- In2O3:Ti (Ia-3, [Ti] = 4.8×10²⁰ cm⁻³, 1.56% of In sites), charge-neutral periodic doping, site bonded to 6 oxygen atoms, cell fixed to the undoped r2SCAN lattice, dopant site symmetry 2, no spin-orbit interaction: TASK on r2SCAN geometries (remark: not checked against measurements; another form is close in energy, and other methods may prefer it) band velocity renormalization v/v_undoped at the Fermi surface (corrected for Brillouin-zone folding) 0.96, unfolded spectral weight at the Fermi wave vector k_F 95 %, Ti character of the band at the Fermi surface 2.3 %, band weight on replaced host atom (undoped, at FS) 0.9 %
- AlGaSe3 monolayer, α-In2Se3 structure, selenium-aluminum-selenium-gallium-selenium from the bottom, AbBaC-stacked polar form on the polar form's lattice, the polar form being the one with its fourfold metal below: PBEsol (remark: not checked against measurements) E − E_polar -2.83 meV per 5-atom cell
- RhSi (space group Pnma, #62), random distribution of interstitial carbon, c = 6.0/100 per lattice site, no phonons, direction-averaged: r2SCAN + Kubo-Greenwood on PBEsol geometries (remark: not checked against measurements; the host has few or slow carriers, so it may be off severalfold; the interstitials may not be on their most stable site; a cell changed shape, which a film might not allow) electrical resistivity in the T → 0 limit 230 μΩ cm, ratio of residual resistivity ρ_0 to defect content 38 μΩ cm per % of sites
- bixbyite In2O3 (space group Ia-3, #206), Ti_In–Zn_In pair, charge +1, spin 1/2, on the In site with 6 O at a mean 2.19 Å and the In site with 6 O at a mean 2.19 Å, about C1 symmetry, nucleus: Ti with 6 O at 1.88 to 2.16 Å, part of the defect, 5.7 Å from the atom with the most spin: PBEsol on HSE06 geometries (remark: not checked against measurements; a lower, rearranged state exists) nuclear quadrupole coupling constant C_Q of ⁴⁷Ti -23.4 MHz
- Si(CH3)2-O Si-O bond of the ring Si(CH3)2O(SiH2O)3 (a low-k organosilicate cluster model) cleaved by HF in water, 3 extra explicit H2O, [etchant] = 1 M, associative pathway: ωB97M-V/C-PCM//B3LYP-D4 (remark: this method missed its lab check) Gibbs free energy of activation ΔG‡ at 25 °C for the greatest climb from the reactants or any previously reached minimum 108.5 kJ mol⁻¹, common logarithm of the transition-state theory (TST) rate per bond per second in 1 molar etchant at 25 °C -6.2
- NiSi2 (space group Fm-3m, #225), Be_i: RPBE on r2SCAN geometries (remark: not checked against measurements) solution energy of Be relative to bulk Be 2.27 eV
- H-covered Si(001)-(2×1) with unrebonded SB step edges, apart from the reacting sites, reaction Si3H8(g) → SiH(SiH3)2* + H* (dissociative adsorption) at two neighbouring atoms of a step's edge (bare Si and bare Si), A = 4.73 nm² per surface cell: rev-vdW-DF2//r2SCAN+rVV10 (remark: r2SCAN+rVV10 missed its lab check on barriers; a spin crossing wasn't calculated; its electronic state is in doubt) barrier height referenced to the adsorbed state 0.45 eV, ΔE‡ measured from the infinitely separated reactants -0.04 eV, reverse activation energy from an intermediate 2.45 eV, overall reaction barrier, maximum energy rise from any state to a subsequent state 0.45 eV
- hafnon (HfO4Si), P_Si–Si_Hf pair, charge -1, C1 symmetry, local vibrational mode: the only one, mainly a stretch of O-P: r²SCAN (remark: its lab check passed, but had no case like this; may lie within the host's longitudinal optical band) Δω_harm (¹⁶O → ¹⁸O at an O site 1.50 Å from the defect P) -22.4 1/cm